With RPBE on rescaled PBEsol geometries, we obtain for a free-standing 3.96 nm thick (0001) film of Co (P6_3/mmc) (20 atomic layers) a DOS at EF of 0.905 states/(eV atom).

Calculations on randomly placed interstitial C atoms in Al3Ti (I4/mmm) (D022 structure, 6.2 per 100 lattice sites) with LDA on PBEsol geometries yield a DOS at EF of 0.35 states/(eV atom).

With GGA-PBEsol, we obtain for randomly placed Ga atoms on Al sites in CuAl2 (I4/mcm) (24.8 per 100 lattice sites, or 37% of the Al sites) a DOS at EF of 0.31 states/(eV atom).

With PBEsol on rescaled r2SCAN geometries, we obtain for a free-standing 0.61 nm diameter [0001] nanowire of Cu2Al3 (P-3m1) (10 atoms per repeat, as Al6Cu4) (remark: partly reconstructed from the ideal cut) an electronic DOS per atom at the Fermi energy (smearing applied, Fermi energy in the bandgap) of 0.0236 states/(eV atom).